{"compound": "TiV2N", "space_group": "No. 129", "method": "PET-OMAD-S (machine-learned potential)", "volume [Å³/atom]": 11.4}
{"compound": "LiNiO2", "space_group": "P21/c", "method": "HSE06", "volume [Å³/atom]": 8.3}
{"compound": "TiZrV2N4", "space_group": "No. 156", "method": "PBEsol", "volume [Å³/atom]": 11.2}
{"compound": "SnV3C2Ge2", "space_group": "Pmm2", "method": "PBEsol", "volume [Å³/atom]": 16.7}
{"compound": "In3AlAs4", "space_group": "No. 121", "method": "r2SCAN", "volume [Å³/atom]": 26.9}
{"compound": "GaAl2P3", "space_group": "No. 44", "system": "under 4 GPa pressure", "method": "vdW-DF3-opt2", "volume [Å³/atom]": 19.7}
{"compound": "HfZr2Au", "space_group": "No. 123", "method": "r2SCAN", "volume [Å³/atom]": 21.3}
{"compound": "Sr3PtO4", "space_group": "No. 139", "method": "HSE06", "volume [Å³/atom]": 15.8}